DFT results

| compound | method | smallest cross-interface atomic separation [Å] | interface dipole Δ [eV] |
|---|---|---|---|
| Ca$_2$ZnN$_2$(001) [I4/mmm] covered by NiS(02$\bar{2}$1) [R3m] | r2SCAN+rVV10 | 1.86 | 3.19 |
| LuPO$_4$(110) [I4$_1$/amd] covered by TmAu(111) [Pm$\bar{3}$m] | r2SCAN+rVV10 | 2.17 | 0.14 |
| Pnma Co2Si(001) on R3m GeTe(11-20) | r2SCAN+rVV10 | 2.38 | 0.11 |
| Nb$_2$O$_5$(100) [C2/c] covered by IrGe(011) [Pnma] | r2SCAN+rVV10 | 1.88 | -0.17 |
| P4/mbm Ta3B2(100) on Pnma Sb2Se3(100) | r2SCAN+rVV10 | 2.12 | -1.53 |
| Pm-3m Sc3InN(100) on P4/nmm LaOCl(001) | r2SCAN+rVV10 | 2.68 | 0.38 |
| FeSi$_2$(010) [Cmce] covered by ZrSi(001) [Cmcm] | r2SCAN+rVV10 | 2.25 | -1.19 |
| Zr$_3$GeO$_8$(101) [I$\bar{4}$2m] covered by MoB$_2$(10$\bar{1}$4) [R$\bar{3}$m] | r2SCAN+rVV10 | 1.40 | 1.48 |